With SevenNet-0 (machine-learned potential), we obtain for BiSb (R3m) a heat of formation of 0.00 eV atom⁻¹.
Calculations on SrAl2Si2O8 (P-3) with MACE-MPA-0 (machine-learned potential) yield a heat of formation of -3.19 eV atom⁻¹.
With HSE06 hybrid DFT, we obtain for orthorhombic RuCuO₃ (Pmmm) a heat of formation of -0.56 eV atom⁻¹.
With HSE06 hybrid DFT, we obtain for RuTaCN (Amm2) a heat of formation of -0.14 eV atom⁻¹.
With SCAN, we obtain for ZrVSn (P4/nmm) (remark: doubtful: it includes the strain energy of another functional's geometry) a heat of formation of -0.43 eV atom⁻¹.
With HSE06 hybrid DFT, we obtain for Sr2CrNbO6 (C2/m) (remark: not the ground state) a heat of formation of -2.91 eV atom⁻¹.
With DFT (PBEsol), we obtain for RhZn2Ga (P63/mmc) a heat of formation of -0.33 eV atom⁻¹.
With AM05, we obtain for orthorhombic LaLiZn₂Al (Imm2) (remark: doubtful: it includes the strain energy of another functional's geometry) a heat of formation of -0.16 eV atom⁻¹.
Calculations on Mg3Ir2RhSn3 (P-62m) with vdW-DF-cx yield a heat of formation of -0.37 eV atom⁻¹.
With PET-OMat-S (machine-learned potential), we obtain for Ta3Mo2 (I4/mmm) a heat of formation of -0.16 eV atom⁻¹.
With r²SCAN+SOC, we obtain for tetragonal Cd₄SnTe₅ (I4/mmm) a heat of formation of -0.37 eV atom⁻¹.
Calculations on monoclinic La₂Ag₂O₅ (C2/m) with SevenNet-l3i5 (machine-learned potential) yield a heat of formation of -1.93 eV atom⁻¹.
Calculations on Ag4AuSn (C2) with DFT (PBEsol) yield a heat of formation of -0.06 eV atom⁻¹.
Calculations on orthorhombic Cd₅Hg₂S₆Se (Imm2) with HSE06 hybrid DFT yield a heat of formation of -0.63 eV atom⁻¹.
With BEEF-vdW, we obtain for tetragonal CsAuS₂ (P4/mbm) a heat of formation of -0.63 eV atom⁻¹.
Calculations on orthorhombic ordered W₀.₂₅Mo₀.₇₅Te₂ (Imm2) with optB88-vdW (remark: doubtful: it includes the strain energy of another functional's geometry) yield a heat of formation of -0.19 eV atom⁻¹.
Calculations on tetragonal BaRuP (P4/nmm) with SCAN (remark: doubtful: it includes the strain energy of another functional's geometry) yield a heat of formation of -0.95 eV atom⁻¹.
Calculations on tetragonal ordered Ga₀.₈Al₀.₂Sb (I4̄m2) with PET-OMAD-S (machine-learned potential) yield a heat of formation of -0.12 eV atom⁻¹.
With DFT-LDA, we obtain for TiPdNiSn (F-43m) a heat of formation of -0.53 eV atom⁻¹.
Calculations on cubic NbW₃ (Pm3̄n) with RPA@r²SCAN yield a heat of formation of 0.21 eV atom⁻¹.
Calculations on Mo2Sn2PtS10 (P-3m1) with rVV10 yield a heat of formation of -0.50 eV atom⁻¹.
With RPA@r²SCAN, we obtain for trigonal SrBePH (P3m1) a heat of formation of -0.88 eV atom⁻¹.
With vdW-DF-cx, we obtain for monoclinic Li₂CrOCl₅ (Cm) (remark: doubtful: it includes the strain energy of another functional's geometry) a heat of formation of -1.56 eV atom⁻¹.
Calculations on tetragonal Hf₂Al (I4/mcm) with PET-OMat-S (machine-learned potential) yield a heat of formation of -0.26 eV atom⁻¹.